{"compound": "ordered Sr0.25Ca0.75Br2", "space_group": "R-3m, #166", "method": "r2SCAN+rVV10", "electron mass (in the ab plane) [m_e]": 0.76, "electron mass (along c) [m_e]": 1.1}
{"compound": "RbTl2UI6", "space_group": "R3", "method": "r2SCAN+U", "electron mass (in the ab plane) [m_e]": 4.8, "electron mass (along c) [m_e]": 2.0}
{"compound": "Np3Rb3S8Tl", "space_group": "R-3m, #166", "method": "r2SCAN+rVV10", "electron mass (in the ab plane) [m_e]": 13}
{"compound": "CdCsSmTe3", "space_group": "Cmcm, #63", "method": "r2SCAN+rVV10", "electron mass (along a) [m_e]": 0.25, "electron mass (along c) [m_e]": 1.4, "electron mass (along b) [m_e]": 2.1}
{"compound": "Br8Ca2NaSb", "space_group": "P2/m, #10", "method": "r2SCAN+rVV10", "electron mass (along [101]) [m_e]": 0.27, "electron mass (at 4° from [10−1]) [m_e]": 4.1}
{"compound": "CsK2TiF6", "space_group": "P21/c", "method": "r2SCAN+U", "electron mass (along a) [m_e]": 45}
{"compound": "Nd2NiO4", "space_group": "Cmce", "method": "r2SCAN+U", "electron mass (along c) [m_e]": 0.62, "electron mass (along a) [m_e]": 0.94, "electron mass (along b) [m_e]": 1.9}
{"compound": "BiKO12P4", "space_group": "P21/c, #14", "method": "r²SCAN", "electron mass (at 17° from the normal to the bc plane) [m_e]": 2.2, "electron mass (along b) [m_e]": 2.7, "electron mass (at 17° from c) [m_e]": 4.9}
{"compound": "BiCsSSe", "space_group": "R3m, #160", "method": "r2SCAN+rVV10", "electron mass (in the ab plane) [m_e]": 0.17, "electron mass (along c) [m_e]": 1.0}
{"compound": "Tl2ThCl6", "space_group": "P21/c", "method": "r2SCAN+rVV10", "electron mass (at 4° from c) [m_e]": 3.6, "electron mass (along b) [m_e]": 10, "electron mass (at 4° from the normal to the bc plane) [m_e]": 12}
{"compound": "F9Li2Rb3Rh", "space_group": "P-3m1, #164", "method": "r²SCAN", "electron mass (in the ab plane) [m_e]": 17}
{"compound": "CuCoF7", "space_group": "Imma", "method": "r2SCAN+U", "electron mass (along b) [m_e]": 2.0, "electron mass (along a) [m_e]": 2.8, "electron mass (along c) [m_e]": 3.1}
{"compound": "Li5Ni3O10Ti2", "space_group": "P-1, #2", "method": "r2SCAN+U", "electron mass (at 21° from [110]) [m_e]": 1.5, "electron mass (at 11° from [1−11]) [m_e]": 3.3, "electron mass (at 25° from [011]) [m_e]": 35}
{"compound": "GeSi15", "space_group": "P-1", "method": "r²SCAN", "electron mass (at 27° from the normal to the ab plane) [m_e]": 0.29, "electron mass (at 21° from b) [m_e]": 0.29, "electron mass (normal to the bc plane) [m_e]": 0.29}
{"compound": "Br2CdSSn", "space_group": "Cmcm, #63", "method": "r2SCAN+rVV10", "electron mass (along a) [m_e]": 0.34, "electron mass (along c) [m_e]": 0.80, "electron mass (along b) [m_e]": 3.4}
{"compound": "F7In3Se", "space_group": "P3m1, #156", "method": "r2SCAN+rVV10", "electron mass (in the ab plane) [m_e]": 0.53, "electron mass (along c) [m_e]": 0.63}
{"compound": "C12H36Cl2P4W", "space_group": "I-42m, #121", "method": "r2SCAN+rVV10", "electron mass (in the ab plane) [m_e]": 5.7, "electron mass (along c) [m_e]": 4.1}
{"compound": "Cs2PoS2", "space_group": "Cmc21, #36", "method": "r2SCAN+rVV10", "electron mass (along a) [m_e]": 0.36, "electron mass (along c) [m_e]": 0.44, "electron mass (along b) [m_e]": 10}
{"compound": "HoPr2Rb3Te6", "space_group": "C2/m, #12", "method": "r2SCAN+rVV10", "electron mass (along b) [m_e]": 0.44, "electron mass (along a) [m_e]": 0.44, "electron mass (normal to the ab plane) [m_e]": 0.73}
{"compound": "AsClTe", "space_group": "P3m1, #156", "method": "r2SCAN+rVV10", "electron mass (in the ab plane) [m_e]": 0.17, "electron mass (along c) [m_e]": 0.68}
{"compound": "Cl5FTl2U", "space_group": "Cm, #8", "method": "r2SCAN+rVV10", "electron mass (along b) [m_e]": 13, "electron mass (at 2° from c) [m_e]": 16, "electron mass (at 2° from the normal to the bc plane) [m_e]": 35}
{"compound": "C5H5N9O6", "space_group": "P-1, #2", "method": "r2SCAN+rVV10", "electron mass (at 13° from [111]) [m_e]": 3.5, "electron mass (at 29° from [11−1]) [m_e]": 7.7, "electron mass (at 25° from [1−10]) [m_e]": 8.6}
{"compound": "C14H8Li2O4", "space_group": "P21/c", "method": "r2SCAN+rVV10", "electron mass (along b) [m_e]": 1.4, "electron mass (along c) [m_e]": 5.2}
{"compound": "HoK3Sm2Te6", "space_group": "C2/m, #12", "method": "r2SCAN+rVV10", "electron mass (along b) [m_e]": 0.41, "electron mass (along a) [m_e]": 0.41, "electron mass (normal to the ab plane) [m_e]": 0.73}
{"compound": "C10H4Cl2N4S4", "space_group": "P21/c, #14", "method": "r2SCAN+rVV10", "electron mass (along b) [m_e]": 0.39, "electron mass (at 5° from the normal to the ab plane) [m_e]": 1.9, "electron mass (at 5° from a) [m_e]": 6.0}
{"compound": "La3CuSnS7", "space_group": "P63", "method": "r²SCAN", "electron mass (in the ab plane) [m_e]": 2.3, "electron mass (along c) [m_e]": 0.61}
{"compound": "Ni2In-type F2Sr", "method": "r²SCAN", "electron mass (in the ab plane) [m_e]": 0.68, "electron mass (along c) [m_e]": 0.35}
{"compound": "CaV4O6", "space_group": "P21/m", "method": "r2SCAN+U", "electron mass (at 26° from c) [m_e]": 1.6, "electron mass (along b) [m_e]": 2.7}
{"compound": "AgBr6Np", "space_group": "C2/m, #12", "method": "r2SCAN+rVV10", "electron mass (at 2° from [101]) [m_e]": 3.8, "electron mass (along b) [m_e]": 4.2, "electron mass (at 2° from [10−1]) [m_e]": 27}
{"compound": "NbO6PaV", "space_group": "P-31c, #163", "method": "r2SCAN+U", "electron mass (in the ab plane) [m_e]": 6.7, "electron mass (along c) [m_e]": 4.0}
{"compound": "Cr2O7Rb2", "space_group": "P-1, #2", "method": "r²SCAN", "electron mass (at 4° from [110]) [m_e]": 6.6, "electron mass (at 4° from [1−10]) [m_e]": 38}
{"compound": "Ba2Sb2Sr", "space_group": "P21/c, #14", "method": "r2SCAN+rVV10", "electron mass (along b) [m_e]": 0.61, "electron mass (at 19° from [10−1]) [m_e]": 0.99, "electron mass (at 6° from [101]) [m_e]": 1.1}